Computed values

[revTPSS] ordered HfS₀.₅Se₁.₅ (Pm, #6), Sb incorporated on the Se sublattice (site 1 of 3), 1 in 12 (remark: doubtful: it includes the strain energy of another functional's geometry): substitution energy = 2.75 eV
[MACE-MPA-0 (machine-learned potential)] C1 Si6 Sn1 (P1, #1), Al incorporated on the Sn sublattice, 1 in 4 (remark: doubtful): substitution energy = -0.20 eV